Calculated properties

With PBE0@PBE, we obtain for GaInSSe [R3m] a theoretical energy gap of 1.61 eV. Calculations on BrPbS2Sb [C2/m] with PBE (remark: doubtful: it includes the strain energy of another functional's geometry) yield a formation energy per atom of -0.53 eV/atom. With AM05, we obtain for CdMgO6Zn4 [P3m1] a reciprocal of the direction-averaged inverse hole effective mass of 0.598 m₀. Calculations on the SSeZn2 (010) surface [Pmc21] (film thickness 6.8 Å) with HSE06@PBE yield a theoretical min. direct gap of 2.806 eV.